Simulation summary

the reaction Ti(CH3)Cl3* → TiCl3* + CH3* on Si-terminated C49-TiSi2(021) (axes a < c < b) by harmonic transition-state theory on r2SCAN+rVV10//rev-vdW-DF2 (remark: the same calculation in rev-vdW-DF2 missed its lab check on barriers; an adsorbed state has a lower form, perhaps behind a barrier; DFT didn't follow the whole path) => base-10 logarithm of the forward reaction rate constant in s⁻¹ at 200 °C 7.3, base-10 logarithm of the forward reaction rate constant in s⁻¹ at 300 °C 8.1, base-10 logarithm of the forward reaction rate constant in s⁻¹ at 400 °C 8.6
O vacancy with added 2 F near the interface of SiO2 on Si0.75Ge0.25(001) strained to Si, 1.8 Å into the amorphous SiO2 from interface 1 by HSE06 (remark: one site in one model; its depth differs with its charge; not checked against measurements) => binding energy (positive if bound) relative to 2 separate atoms of interstitial F 5.3 Å into the amorphous SiO2 (Fermi level at the VBM of Si0.75Ge0.25) 4.92 eV, binding energy (positive if bound) relative to 2 separate atoms of interstitial F 5.3 Å into the amorphous SiO2 (Fermi level at mid-gap of Si0.75Ge0.25) 4.01 eV, binding energy (positive if bound) relative to 2 separate atoms of interstitial F 5.3 Å into the amorphous SiO2 (Fermi level at the CBM of Si0.75Ge0.25) 3.10 eV
indium gallium oxide (amorphous, 1 In per 5 Ga), Ga atom (bonded to 5 O at 1.85 to 2.07 Å), defect-free, quenched sample 8 by r2SCAN (remark: such values missed their lab check; a learned potential made the glass) => ⁷¹Ga quadrupole coupling constant (C_Q) -14.4 MHz, electric field gradient asymmetry parameter 0.41
reaction 6 HfN(s) + N2H4(g) → 2 Hf3N4(s) + 2 H2(g) by RPBE//rev-vdW-DF2 (remark: not checked against measurements) => ΔE_elec of reaction -1.13 eV, reaction free energy at 200 °C with each gas at 1 bar -1.86 eV, reaction free energy at 300 °C with each gas at 1 bar -1.92 eV, reaction free energy at 400 °C with each gas at 1 bar -1.98 eV
amorphous multicomponent oxide with In, Ga and Zn cations in a mole ratio of 4:1:1, 11 non-hydroxyl O atoms (those within 4 Å of the defect) at interstitial H (charge -1; as a hydroxyl; nearest metals Ga at 2.4 Å, In at 2.7 Å, In at 2.7 Å, In at 2.9 Å and In at 3.1 Å) by r2SCAN (remark: not checked against measurements; a learned potential made the glass; metals trap two of the electrons, and in HSE06 such forms are almost never as stable as charge +1; includes a lasting rearrangement of the glass; without the cell's charged background, about 0.2 eV higher per unit of positive charge) => average defect-induced change in the initial-state O 1s binding energy of the same atoms 0.06 eV
gas-phase reaction MoCp2 + Si(OH)2(OSiH3)2 → MoH(OSi(OH)(OSiH3)2)Cp2, second reactant: a molecular model of a geminal silanol; surface modeled: silica by ωB97X-D3(BJ) => interatomic distance of the former H–O bond in the product 2.45 Å, MBO(H···O) for the cleaved bond in the product 0.00, distance between the newly bonded Mo and H atoms in the product 1.66 Å, Mayer bond order of the new Mo-H bond in the product 0.82, distance between the newly bonded Mo and O atoms in the product 2.07 Å, Mayer bond order of the new Mo-O bond in the product 0.58
ZrSiO4 (I41/amd), Y on Zr's site next to Y on Zr's site, in its lowest form at each charge by HSEsol (remark: the spin is unsure; the supercell may bias an open shell's anisotropy; not checked against measurements) => rate of change of formation energy with (001) in-plane biaxial tensile strain at charge 0 -348 meV/%, dE_f/dε for uniaxial stress ∥ [100] (ε > 0 in tension, q = 0, min. over orientations) -209 meV/%, highest slope of formation energy vs. tensile strain among defect orientations, uniaxial stress along [100], charge 0 -121 meV/%
Hf (P63/mmc), Mg on Hf's site by RPBE on r2SCAN geometries (remark: not checked against measurements) => Mg defect formation energy (reference: elemental bulk Mg) 0.25 eV
the aqueous equilibrium [Mn(CH2N5)(H2O)5]⁺ ⇌ [Mn(CH2N5)(OH)(H2O)4] + H⁺, ligand, in any protonation state: 5-aminotetrazolate by PBE0-D3(BJ)/SMD//B3LYP-D4 with no outer waters and a literature proton hydration energy (remark: the same calculation in ωB97M-V/SMD missed its lab check; the method's mean absolute error on like measurements is 4.1 log units) => dissociation constant (pKa, 25 °C) 14.4
bare Co(0001), ordered monolayer of the thiol C6H5F9S (R-SH → RS* + ½ H2, R = 1H,1H,2H,2H-perfluorohexyl), 2.72 molecules per nm², 1 per cell by BEEF-vdW on rev-vdW-DF2 geometries (remark: not checked against measurements) => monolayer formation energy per molecule from the uncoated substrate and the vapor (negative values favorable) -1.64 eV, surface work function prior to functionalisation 5.14 eV
hydrogen-terminated silicon (100)-(2×1) with one hydrogen atom at each end of every dimer, band of the antisymmetric C-H stretch of CH3 bonded to O (4 modes per cell) at the reacting site after the step Si-H* + SiPh(OMe)3 → Si-SiPh(OMe)2* + MeOH, 1.2 nm² cell by rev-vdW-DF2 (remark: not checked against measurements; the product may have lower forms) => IR intensity per cell with the field normal to the surface 8.0 km/mol
amorphous Ga-Zn oxide (Ga:Zn = 1:5), O atom (bonded to 4 Zn; 3.51 Å from the defect) at interstitial H (charge -1; as a hydroxyl; nearest metals Zn at 2.4 Å, Ga at 2.4 Å, Zn at 2.5 Å, Zn at 2.7 Å and Zn at 2.7 Å) by HSE06 on r2SCAN geometries (remark: such values missed their lab check; a learned potential made the glass; metals trap two of the electrons, and in HSE06 such forms are almost never as stable as charge +1; includes a lasting rearrangement of the glass) => ¹⁷O quadrupole coupling constant (C_Q) -1.98 MHz